{"compound": "H interstitial in amorphous In-Ga-Zn-O (In:Ga:Zn = 5:1:6)", "system": "162-atom supercell, sample 2", "method": "r2SCAN + transition-state theory", "remark": "a learned potential made the glass; not checked against measurements", "ratio of proton to deuteron diffusion coefficients at 100 °C": 1.5, "ratio of proton to deuteron diffusion coefficients at 200 °C": 1.5}
{"compound": "interstitial H in amorphous Ga-Zn oxide (Ga:Zn = 5:1)", "system": "174-atom sample no. 4", "method": "r2SCAN + transition-state theory", "remark": "a learned potential made the glass; not checked against measurements", "ratio of proton to deuteron diffusion coefficients at 100 °C": 1.7, "ratio of proton to deuteron diffusion coefficients at 200 °C": 1.6, "ratio of proton to deuteron diffusion coefficients at 300 °C": 1.5}